[HSE06] C₂₁H₃₄O₄SSi [P1]: calculated least direct gap = 4.95 eV, calculated band gap with spin-orbit coupling = 4.94 eV
[r²SCAN] CoFeV₂Zr₂ [Amm2]: net moment = 0.00 μB per atom
[r²SCAN] Ni₂Co₃La [P6/mmm]: reflectance (450 nm) = 57 %, reflectance (550 nm) = 56 %, reflectance (633 nm) = 60 %, reflectance (650 nm) = 60 %
[r²SCAN] AlNi₃La₃ [Cmcm]: nearest neighbours (Ni–Al) = 2.45 Å, nearest neighbours (Ni–Ni) = 2.63 Å, nearest neighbours (La–Ni) = 2.88 Å
[r²SCAN] P-AlTi₃C: plasma frequency = 3.14 eV, rms Fermi velocity = 3.26 ×10⁵ m/s, resistivity times mean free path = 16.3 ×10⁻¹⁶ Ω m²
[r²SCAN] HgZn₃C₄O₁₂ [R32]: electron mass (in the ab plane) = 0.66 m_e, electron mass (along c) = 1.5 m_e
[r2SCAN shifted to the HSE06 gap] Gd₃ONS₂ [C2/m]: refractive index at long wavelengths = 2.37, electronic permittivity = 5.59, refractive index at 589 nm = 2.48, birefringence at long wavelengths = 0.032, birefringence at 589 nm = 0.037, Abbe number = 16
[r2SCAN shifted to the HSE06 gap] Zn₂CaAs₂ [P-3m1]: refractive index at long wavelengths = 3.19, electronic permittivity = 10.2, refractive index at 589 nm = 3.76, birefringence at long wavelengths = 0.042, birefringence at 589 nm = 0.021, onset of direct absorption at 1 per μm = 1.98 eV
[r²SCAN] CaLa4N4 [I4/m]: mean Bader basin volume (Ca) = 15.2 Å³, mean Bader basin volume (La) = 22.8 Å³, mean Bader basin volume (N) = 17.8 Å³
[r²SCAN] Ti4Mn3Ir [Pmmm]: absorption of a small sphere in water (400 to 700 nm) = 9.7 μm²/μm³, absorption of a small sphere in water (700 to 1350 nm) = 4.3 μm²/μm³
[r²SCAN] Al₄Au₂Ca [Pnma]: nearest neighbours (Au–Al) = 2.60 Å, nearest neighbours (Ca–Al) = 3.05 Å
[r²SCAN] scandium trialuminide [P6₃/mmc]: elastic constant (C11) = 178 GPa, elastic constant (C12) = 45.1 GPa, elastic constant (C13) = 46.1 GPa, elastic constant (C33) = 202 GPa, elastic constant (C44) = 82.6 GPa
[r²SCAN] CaRu4Ge6 [I-42m]: reflectance (450 nm) = 46 %, reflectance (550 nm) = 43 %, reflectance (633 nm) = 42 %, reflectance (650 nm) = 42 %
[r²SCAN] CuNi₄La [P-6m2]: magnetisation = 0.14 T, spin polarisation at Fermi level = -55 %
[r²SCAN] silver metagermanate [Cmc2₁]: mean Bader basin volume (Ag) = 18.4 Å³, mean Bader basin volume (Ge) = 7.8 Å³, mean Bader basin volume (O) = 13.6 Å³
[r²SCAN] LuNiSi2 [Cmcm]: resistivity times mean free path along worst axis = 20.5 ×10⁻¹⁶ Ω m²
[r2SCAN+U] Co₃Li₅O₈ [C2/m]: nearest neighbours (Co–O) = 1.85 Å, nearest neighbours (Li–O) = 1.98 Å
[r²SCAN] Rh4PdPt2 [R-3m]: nearest neighbours (Rh–Rh) = 2.65 Å, nearest neighbours (Pd–Pd) = 2.73 Å, nearest neighbours (Pt–Pt) = 2.73 Å
[r²SCAN] ZnRhSc₂ [P4/mmm]: bulk modulus = 107 GPa
[r²SCAN] Au₅RhMg₂ [Pbam]: resistivity times mean free path along worst axis = 28.7 ×10⁻¹⁶ Ω m²
[r²SCAN] CeCm₂O₆ [P-3m1]: energy of formation = -3.25 eV per atom
[r2SCAN+rVV10] C₂H₃N₅O₂ [P2₁/c]: electrons per atom (filled shells, N 2p) = 2.8, band centre from the valence band top (filled shells, N 2p) = -3.80 eV
[r²SCAN] barium pyroborate [P2₁/c]: mean Bader basin volume (Ba) = 25.4 Å³, mean Bader basin volume (B) = 1.8 Å³, mean Bader basin volume (O) = 17.7 Å³
[r²SCAN] InPt₂Ca₂Ge₃ [Cm]: resistivity times mean free path along worst axis = 20.5 ×10⁻¹⁶ Ω m²